r2SCAN+U predicts that Ce(HCO$_2$)$_3$ (R3m, No. 160) has an electrons per atom (filled shells, C 2p) of 1.9, a band centre from the valence band top (filled shells, C 2p) of -7.81 eV, an electrons per atom (filled shells, O 2p) of 4.6 and a band centre from the valence band top (filled shells, O 2p) of -5.05 eV.
r2SCAN+U predicts that WKF$_5$ (C2/c, No. 15) has a mean electron mass of 49.00 electron masses.
r2SCAN meta-GGA gives Pt$_4$ZrHf$_2$Sb$_4$ (I-42m, No. 121) an energy above hull of 0.0 meV/atom, a cohesive energy of 5.65 eV/atom, a density of 11.25 g/cm³ and a formation energy with spin-orbit coupling of -0.969 eV/atom.
r2SCAN shifted to the HSE06 gap with spin–orbit coupling predicts that SrKCsI$_4$ (I4mm, No. 107) has an onset of direct absorption at 1 per μm of 4.40 eV, a calculated onset above band gap of 0.09 eV, an onset of direct absorption at 10 per μm of 5.09 eV, a direct absorption at 589 nm of 0.00 per μm and an efficiency of an ideal solar cell 0.5 μm thick by direct absorption of 0.0 %.
r2SCAN meta-GGA predicts that SnIr$_2$BaSb (P2$_1$/m, No. 11) has a states at Fermi level with spin-orbit coupling of 0.67 per eV per atom.
r2SCAN+U gives TaHfMn$_2$O$_8$ (Cmmm, No. 65) a plasma frequency of 2.24 eV, a rms Fermi velocity of 3.83 ×10⁵ m/s, a resistivity times mean free path of 37.8 ×10⁻¹⁶ Ω m², a lowest plasma frequency of 0.35 eV, a highest plasma frequency of 3.81 eV and a resistivity times mean free path along best axis of 13.1 ×10⁻¹⁶ Ω m².
HSE06 hybrid DFT predicts that Ba(OH)2·3H2O (Pnma) has a calculated least direct gap of 6.74 eV and a calculated band gap with spin-orbit coupling of 6.74 eV.
HSE06 hybrid DFT gives Tm$_2$LaCs$_3$Te$_6$ (C2/m, No. 12) (remark: 4f levels left out) a calculated band gap of 2.02 eV.
r2SCAN meta-GGA predicts that Sn$_4$Pd$_3$La$_2$Ge (P-4m2, No. 115) has a nearest neighbours (Pd–Sn) of 2.58 Å, a nearest neighbours (Sn–Ge) of 2.73 Å and a nearest neighbours (La–Pd) of 3.51 Å.
r2SCAN+rVV10 predicts that NbBaTl$_2$Cl$_8$ (P2/m, No. 10) has an energy above hull of 101 meV/atom, a cohesive energy of 3.79 eV/atom, a density of 4.21 g/cm³ and a formation energy with spin-orbit coupling of -1.741 eV/atom.
r2SCAN+rVV10 gives La$_3$N$_2$ (R-3m, No. 166) an interband ε2 (3 eV) of 7.3 and an interband ε2 (5 eV) of 6.1.
r2SCAN+rVV10 gives Y$_2$CaSe$_4$ (Pnma, No. 62) a volume of 26.6 Å³ per atom.
r2SCAN meta-GGA gives Au$_{10}$BaSb (Pmmm, No. 47) an electrons per atom (filled shells, Ba 5p) of 6.0, a band centre from the Fermi level (filled shells, Ba 5p) of -13.66 eV, an electrons per atom (filled shells, Au 5d) of 9.8, a band centre from the Fermi level (filled shells, Au 5d) of -4.28 eV, an electrons per atom (filled shells, Sb 5s) of 2.0 and a band centre from the Fermi level (filled shells, Sb 5s) of -8.86 eV.
r2SCAN meta-GGA gives RuMn$_2$Si (Pmm2, No. 25) a nearest neighbours (Mn–Mn) of 2.50 Å and a nearest neighbours (Ru–Si) of 2.53 Å.
r2SCAN meta-GGA gives Sn$_2$PdIrLa (P4/nmm, No. 129) a mean Bader basin volume (La) of 22.9 Å³, a mean Bader basin volume (Ir) of 26.4 Å³, a mean Bader basin volume (Pd) of 22.1 Å³ and a mean Bader basin volume (Sn) of 20.4 Å³.
r2SCAN meta-GGA gives Eu$_2$Ba$_3$Si$_2$N$_6$ (C2/c, No. 15) an electron density of states mass of 1.2 m_e, an effective density of conduction states at 300 K of 3.3e+19 per cm³, a distance to the next conduction band of its spin of 0.05 eV, a distance to the conduction bottom of the other spin of 0.03 eV, a hole mass of 8.4 m_e and a hole density of states mass of 4.7 m_e.